Computed values

crystal & space group & system & theory & remark & result \\
\hline
TiN(111) ending in a complete oxygen layer at the would-be nitrogen sites, with every third O atom bonded to H & - & reaction RuCp2 → C10H9Ru* + H* (by C-H scission; RuCp2 = bis(cyclopentadienyl)ruthenium), supercell area of 0.93 nm² & rev-vdW-DF2//r²SCAN+rVV10 & not checked against measurements & ΔEr for forming the adsorbed products from the non-interacting reactants 1.07 eV \\
TaF5 on Ru(0001) with every fcc hollow filled by H & - & 0.99 intact molecules per nm² & r²SCAN+rVV10 & - & adsorbate charge state from Bader charge analysis (net charge, electron gain negative) -0.10 e; adsorbate-induced work-function shift, Δφ 0.07 eV \\
diamond cubic Si & Fd-3m, no. 227 & Zr on a lattice site, charge 0, atom: Si with 3 Si at 2.31 to 2.40 Å and 1 Zr at 2.55 Å, 2.5 Å from the defect & PBEsol ΔSCF on r²SCAN geometries & such values missed their lab check; one k-point can split like atoms by about 0.3 eV; the frozen core may make Si's shifts 10 to 20% too large & Si 2p core-level shift relative to the perfect crystal -0.62 eV \\
Zn_Co at the Σ11 (113)[1-10] symmetric tilt grain boundary in CaF2-type CoSi2 & - & solute on the Co site 0.2 Å away from the interface plane, boundary area of 0.94 nm² per solute atom & r²SCAN & not checked against measurements; the solute relaxes over 1 Å off that site & segregation energy relative to a substitutional site in bulk CoSi2 (negative = favorable segregation) -0.31 eV \\
tetragonal P42/nmc phase of Hf0.5Zr0.5O2 with La (6.25% of cation sites) and Ga (6.25% of cation sites), charge-balanced by vacancies on 3.12% of the O sublattice & - & stress-free, Hf14Zr14La2Ga2O62 SQS supercell, one configuration & LDA & not checked against measurements & pseudocubic short-axis length 5.047 Å; intermediate pseudocubic lattice constant 5.080 Å; longest pseudocubic lattice constant 5.099 Å \\
gaseous LuF3⁺ & - & doublet, cation of: lutetium trifluoride & ωB97X-D3(BJ) & - & shortest distance from the central lutetium atom to a ligand fluorine atom 1.882 Å; largest Lu–F separation between centre and ligand 2.052 Å; smallest F–Lu–F bond angle 58 degrees; ∠(F–Lu–F)_max 114 degrees \\
3C-SiC & F-43m, no. 216 & B at the Si position, charge-state-specific ground-state geometry & HSE06 & not checked against measurements & lowest eigenvalue of the elastic dipole tensor in charge state 0 (positive for lattice expansion) -8.1 eV; median of the three elastic dipole tensor eigenvalues for the defect with charge 0 (positive when the crystal tends to expand) -8.1 eV; largest principal value of the elastic dipole tensor in charge state 0 (positive for lattice expansion) -1.8 eV \\
gas-phase reaction AlH2(hmds) → AlH2 + hmds & - & hmds: bis(trimethylsilyl)amido & r²SCAN-D4//PBE0-D3(BJ) & not checked against measurements & bond dissociation enthalpy, ΔH_298 438.0 kJ mol⁻¹ \\
Mo(110)-(2×1) with 0.5 ML of O in threefold hollow sites & - & Zr atom (bonded to 3 N and 5 C, and to 2 O of the surface) of intact adsorbed ZrCp(NMe2)3, coverage 0.89 × 10¹⁴ cm⁻² & PBEsol ΔSCF on r²SCAN+rVV10 geometries & not checked against measurements; at best metastable, as a reacted form is lower; less sure for a transition metal in a compound & core-level Zr 3d5/2 binding-energy shift (relative to Zr bonded to 3 N and 5 C in gaseous ZrCp(NMe2)3, after adding the adsorbate-free surface's work function) 0.72 eV \\
Zn substituting for one Al atom at a depth of 4.7 Å in Al-terminated θ-CuAl2(001) & - & - & RPBE on rescaled rev-vdW-DF2 geometries & the same calculation in rev-vdW-DF2 missed its lab check on pure metals & E_sub (Zn replacing Al, solid Zn and Al as references) 0.24 eV \\
amorphous HfO2 with 6.7 OH/nm² & - & inhibitor layer of trimethoxy(phenyl)silane (bound by SiPh(OMe)3 + H* → SiC8H11O2* + CH4O), surface cell area 1.19 nm², 0.8 molecules nm⁻² & r²SCAN+rVV10 & one patch of a glass that a learned potential made; sensitive to the site & surface coverage θ from the molecules' van der Waals radii 0.41; largest opening diameter 6.7 Å; mean h_top of the molecules, measured from the surface 3.9 Å \\
aqueous conversion of [Zn(C2H4O7P2)(H2O)3]²⁻ (distorted trigonal bipyramidal, singlet, ligand bound by 2 phosphoryl O, protonated at alcohol O) to [Zn(C2H5O7P2)(OH)(H2O)]²⁻ (tetrahedral, singlet, ligand bound by 2 phosphoryl O, protonated at alcohol O and phosphoryl O) & - & balanced by liquid water; ligand, in any protonation state: 1-hydroxyethane-1,1-diphosphonate & ωB97M-V/SMD//B3LYP-D4 with no outer waters & not checked against measurements & standard Gibbs free energy change at 25 °C -15.5 kJ mol⁻¹ \\
bare W(110) slab & - & reaction Mo(C6H6)2 → C12H11Mo* + H* (by C-H scission) at a full inhibitor layer of acetic acid (bound by AcOH → C2H3O2* + ½ H2; 7.4 per nm²), supercell area of 1.48 nm² & r²SCAN+rVV10 & not checked against measurements; a structure isn't fully relaxed; from a constrained structure, not a true saddle; the inhibitors move aside, over an unknown barrier & ETS relative to the separated reactants 6.42 eV; shift of the transition-state energy by the inhibitor, inhibited less uninhibited surface, each at its best site 10.27 eV \\
the gas-phase dissociative electron attachment e⁻ + WS2 → WS⁻ + S & - & - & CCSD(T)//ωB97X-D3(BJ) & not checked against measurements; a ground state's spin is unsure & thermodynamic threshold energy at 0 K 3.53 eV \\
TiAl3 & I4/mmm, no. 139 & Ru at the Al position, lowest-energy inequivalent site & r²SCAN & - & partial charge on ruthenium from Bader analysis -2.77 e; Ru site moment, m(Ru) 0.0 μ_B; relaxation volume -2.4 Å³; nearest Ru–Al separation 2.68 Å; nearest Ru–Ti separation 2.80 Å \\
gas-phase reaction AlMe2(CH2Ph) → AlMe2 + CH2Ph & - & - & a collision-limit estimate on CCSD(T)//PBE0-D3(BJ) & not checked against measurements & upper bound on log10(k∞/s⁻¹) at 200 °C -13.7; upper bound on log10(k∞/s⁻¹) at 300 °C -7.9; upper bound on log10(k∞/s⁻¹) at 400 °C -3.9 \\